[r2SCAN] a-Al19.2Ti15.1Mg3.4O62.3 (remark: a learned potential made the glass): static relative permittivity εr = 15.456
[r2SCAN] a-Hf22.7Ti10.7O66.7 (remark: a learned potential made the glass): static relative permittivity εr = 21.021
[r2SCAN] a-Si26.3Ge7O66.7 (remark: a learned potential made the glass): static relative permittivity εr = 4.204
[r2SCAN] a-Al30.9Li15.2O53.9 (remark: a learned potential made the glass): static relative permittivity εr = 8.250
[r2SCAN] amorphous Zn66Si25W9 oxide (remark: a learned potential made the glass): static relative permittivity εr = 9.560
[r2SCAN] amorphous Hf65Zr35 oxide (remark: a learned potential made the glass): static relative permittivity εr = 20.549
[r2SCAN] a-Ta22Te7.7O70.3 (remark: a learned potential made the glass): static relative permittivity εr = 19.729
[r2SCAN] amorphous Hf46Ti29Al14Si11 oxide (remark: a learned potential made the glass): static relative permittivity εr = 16.598
[r2SCAN] amorphous germanium-tellurium-sulfur (38 at.% Ge, 26 at.% Te and 36 at.% S) (remark: a learned potential made the glass): static relative permittivity εr = 15.076
[r2SCAN] amorphous Al42Ba35Si23 oxide (remark: a learned potential made the glass): static relative permittivity εr = 10.540
[r2SCAN] amorphous B39N27H23Si11 at 2.801 g/cm³ (remark: a learned potential made the glass): static relative permittivity εr = 10.195
[r2SCAN] amorphous germanium-arsenic-selenium (26 at.% Ge, 36 at.% As and 38 at.% Se) (remark: a learned potential made the glass): static relative permittivity εr = 12.821